DFT results

orthorhombic K5AuO2I2 (Pbam) by hybrid DFT (HSE06) => calculated VBM–CBM gap 3.32 eV
orthorhombic Mg2CoO3 (Immm) by hybrid DFT (HSE06) => calculated VBM–CBM gap 4.47 eV
orthorhombic Na2CaZn3As4 (Imm2) by r2SCAN+rVV10 => calculated VBM–CBM gap 0.00 eV
tetragonal PbSO4 (plumbous sulfate) (I-42m) by hybrid DFT (HSE06) => calculated VBM–CBM gap 5.74 eV
Rb2GeBr6 (Fm-3m) by hybrid DFT (HSE06) => calculated VBM–CBM gap 1.59 eV
monoclinic Sr(BrO3)2·H2O (C2/c) by r2SCAN+rVV10 => calculated VBM–CBM gap 4.64 eV
monoclinic FeSbTe (P21/c) by hybrid DFT (HSE06) => calculated VBM–CBM gap 0.76 eV
monoclinic LuBiSe3 (C2/m) by an optimally tuned hybrid with spin-orbit coupling => calculated VBM–CBM gap 1.22 eV
cubic CsRbO (F-43m) by hybrid DFT (HSE06) => calculated VBM–CBM gap 1.52 eV
rhombohedral Rb2BaPuO6 (R-3) by hybrid DFT (HSE06) => calculated VBM–CBM gap 2.49 eV
BCN (Cmc21) by r2SCANh => calculated VBM–CBM gap 1.34 eV
orthorhombic RbReCl4 (Cmcm) by hybrid DFT (HSE06) => calculated VBM–CBM gap 1.64 eV
tetragonal CsKSn2 (P42/n) by hybrid DFT (HSE06) => calculated VBM–CBM gap 1.15 eV
monoclinic Ba3WO6 (tribarium tungstate) (P21/c) by hybrid DFT (HSE06) => calculated VBM–CBM gap 4.27 eV
orthorhombic Ti3O4 (Cmcm) by DFT (r2SCAN) => calculated VBM–CBM gap 0.00 eV
Ra2MgCl6 (Fm-3m) by r2SCAN0 => calculated VBM–CBM gap 7.01 eV
KAuTl4Se2 (I4/mcm) by hybrid DFT (HSE06) => calculated VBM–CBM gap 0.13 eV
CsBH4S4 (Cc) by DFT (r2SCAN) => calculated VBM–CBM gap 4.47 eV
cubic ScMgNi4 (F-43m) by DFT (r2SCAN) => calculated VBM–CBM gap 0.00 eV
hexagonal C (carbon) (P6/mmm) by hybrid DFT (HSE06) => calculated VBM–CBM gap 0.00 eV [observed: C (diamond, Fd-3m): band gap 5.4 eV (0 K)]
monoclinic SrTaO2N (strontium tantalum oxynitride) (Cc) by hybrid DFT (HSE06) => calculated VBM–CBM gap 2.43 eV [observed: SrTaO2N (I4/mcm): band gap 2.1 eV]
cubic KF (potassium fluoride) (F-43m) by hybrid DFT (HSE06) => calculated VBM–CBM gap 7.03 eV [observed: KF (rocksalt, Fm-3m): band gap 10.7 eV]
Li3GdSb2 (P-3m1) by DFT-PBE => calculated VBM–CBM gap 0.25 eV
Th3Ni3Sb4 (I-43d) by hybrid DFT (HSE06) => calculated VBM–CBM gap 1.01 eV
LaYB4C4 (P4/m) by DFT (r2SCAN) => calculated VBM–CBM gap 0.00 eV
cubic Ba2IrNbO6 (Fm-3m) by hybrid DFT (HSE06) => calculated VBM–CBM gap 2.96 eV
rhombohedral ScNbNi2Sn2 (R3m) by hybrid DFT (HSE06) => calculated VBM–CBM gap 0.64 eV
NaYSiSe4 (P21), start: r²SCAN by GW (G0W0@r2SCAN) => calculated VBM–CBM gap 3.77 eV
tetragonal NaTlI2 (I4/mcm) by hybrid DFT (HSE06) => calculated VBM–CBM gap 2.39 eV
μ-W6Co7 by DFT-PBE => calculated VBM–CBM gap 0.00 eV
trigonal NiPdTe2 (P-3m1) by r2SCAN+rVV10 => calculated VBM–CBM gap 0.00 eV
LiMnBO3 (P-6) by r2SCAN+U => calculated VBM–CBM gap 3.20 eV